Calculated properties

| Compound | System | Functional | Remark | Bader charge on the attacked In atom [e] | net atomic charge of the leaving O from Bader analysis [e] | Partial charge (Bader) on the molecule's O [e] | Transferred-H Bader charge [e] |
|---|---|---|---|---|---|---|---|
| glassy In2O3 | reaction In-O + CH3OH → In-OCH3 + H-O of one molecule with one In-O bond, at one 2.05 Å bond picked as typical, with the attacked In bonded to 6 O, and the leaving O to 3 In at angles of 102° and 130° to the bond, in the product | r2SCAN+rVV10 | a learned potential made the glass; other bonds change too; the molecule falls apart with no barrier; the attacked bond doesn't fully break | 1.94 | -1.29 | -1.21 | 0.64 |